Computed values

crystal, space group, method, hole mass (harmonic mean over directions) [m_e], shear modulus (Hill average) [GPa], Young's modulus (Hill average) [GPa], Poisson's ratio (Hill average), longitudinal speed of sound in a polycrystal [km/s], transverse speed of sound in a polycrystal [km/s]
AlHg2KS4, I222, PBEsol, 1.386, 12.21, 31.45, 0.288, 2.896, 1.579